DFT results

2H-MoTe2 [P63/mmc], interstitial Ta; DD-RSH-CAM; shortest Ta–Mo bond length, q = +1: 2.62 Å; shortest Ta–Mo bond length, q = 0: 2.62 Å; shortest Ta–Mo bond length, q = -1: 2.62 Å